PtCuAl (Imm2, orthorhombic)
functional: r²SCAN
electron-phonon coupling constant λ: 0.308
electrons' mean free path at 300 K: 15.08 nm

LaNiAl (C2/m)
functional: r²SCAN
electron-phonon coupling constant λ: 0.364
electrons' mean free path at 300 K: 6.065 nm

HfTaNbMo3 (Cmm2), on the lattice of TiTaNbMo3
functional: GGA-PBEsol
electron-phonon coupling constant λ: 0.626
electrons' mean free path at 300 K: 7.122 nm

Rh$_{2}$AgSn (Fm-3m, cubic)
functional: r²SCAN
electron-phonon coupling constant λ: 0.109
electrons' mean free path at 300 K: 32.78 nm

NbAl$_{7}$ (Fm-3m, cubic)
functional: r²SCAN
remark: doubtful: two programs disagree under PBEsol
electron-phonon coupling constant λ: 0.918

NbZr$_{3}$C$_{2}$N$_{2}$ (Cmmm, orthorhombic), on the lattice of HfZr3C2N2
functional: r²SCAN
electron-phonon coupling constant λ: 0.760
electrons' mean free path at 300 K: 4.142 nm

BaSrAuAg (F-43m, cubic)
functional: r²SCAN
electron-phonon coupling constant λ: 0.455
electrons' mean free path at 300 K: 5.761 nm

AlCu$_{3}$ (Cmmm, orthorhombic), on the lattice of NiCu3
functional: GGA-PBEsol
electron-phonon coupling constant λ: 0.227
electrons' mean free path at 300 K: 21.57 nm

GeP$_{2}$ (Pa-3, cubic)
functional: r²SCAN
electron-phonon coupling constant λ: 0.314
electrons' mean free path at 300 K: 13.18 nm

A15 Ti$_{3}$Au
functional: GGA-PBEsol
electron-phonon coupling constant λ: 0.392
electrons' mean free path at 300 K: 3.873 nm

VW2CN2 (Amm2)
functional: r²SCAN
electron-phonon coupling constant λ: 0.389
electrons' mean free path at 300 K: 7.485 nm

HfRe (Pm-3m)
functional: GGA-PBEsol
electron-phonon coupling constant λ: 0.271
electrons' mean free path at 300 K: 15.43 nm